First-principles data

monoclinic LuO$_{7}$Si$_{2}$Y (C2/c, #15) by SevenNet-l3i5 (machine-learned potential) => formation enthalpy -3.25 eV per atom
tetragonal F$_{4}$LiV (I4$_{1}$/a, #88), ferromagnetic by r2SCAN (remark: doubtful: it includes the strain energy of another functional's geometry) => formation enthalpy -3.16 eV per atom
monoclinic MgSe$_{2}$Zn (Cm, #8) by PBEsol => formation enthalpy -0.93 eV per atom
KSn2AsBr2 (P-6m2, no. 187) by rev-vdW-DF2 => formation enthalpy -0.87 eV per atom
hexagonal K$_{5}$NaTe$_{3}$ (P-62m, #189) by PBE => formation enthalpy -0.86 eV per atom
In3PAs2 (C222) by LDA => formation enthalpy -0.22 eV per atom
orthorhombic Ca$_{2}$O$_{6}$RuTi (Pmm2, #25) by PBE (remark: doubtful: it includes the strain energy of another functional's geometry) => formation enthalpy -2.40 eV per atom
tetragonal Cd$_{2}$CrMoO$_{8}$ (I-4m2, #119) by MS2 (remark: doubtful: it includes the strain energy of another functional's geometry) => formation enthalpy -1.56 eV per atom
Mg2ZrTiO6 (P4/mmm) by PW91 (remark: doubtful: it includes the strain energy of another functional's geometry) => formation enthalpy -2.63 eV per atom
hexagonal CoPt (P6$_{3}$/mmc, #194), ferromagnetic by TPSS (remark: doubtful: it includes the strain energy of another functional's geometry) => formation enthalpy 0.00 eV per atom [experimental value: CoPt (P4/mmm): formation enthalpy -26.8 kJ/mol (ordered)]
Tb9Mo4Fe (P63/mmc) by PBE => formation enthalpy 0.17 eV per atom
orthorhombic HfO$_{4}$Sn (P2$_{1}$2$_{1}$2, #18) by PBE (remark: doubtful: it includes the strain energy of another functional's geometry) => formation enthalpy -2.52 eV per atom
cubic O$_{6}$PbSbTa (F-43m, #216) by MACE-MPA-0+D3(BJ) (machine-learned potential) => formation enthalpy -2.10 eV per atom
trigonal N$_{3}$TiWZr (P3m1, #156) by PET-OMat-S (machine-learned potential) => formation enthalpy -1.15 eV per atom
trigonal O$_{3}$ScY (P3m1, #156) by PBE => formation enthalpy -3.47 eV per atom
rhombohedral Li$_{2}$NbO$_{6}$Ta (R-3, #148) by MACE-MPA-0 (machine-learned potential) => formation enthalpy -2.74 eV per atom